{"compound": "zinc-blende SiGe", "space_group": "F-43m", "system": "-1% uniaxial strain along [111]", "experimental value": "Si0.5Ge0.5 (alloy, amorphous): optical gap 1.43 eV (film, hydrogenated a-Si,Ge:H, about 50 at.% Ge, magnetron sputtered, Tauc plot)", "method": "optB86b-vdW", "computed E_gap [eV]": 0.51}
{"compound": "HfMoS5", "space_group": "Pm, #6", "system": "at 2.5 GPa", "method": "HSE06", "computed E_gap [eV]": 0.00}